Computed values

| Compound | Space group | Theory | Volume per atom [A^3/atom] |
|---|---|---|---|
| AlGa2Sc2N5 | No. 119 | PET-OMAD-S (machine-learned potential) | 12.3 |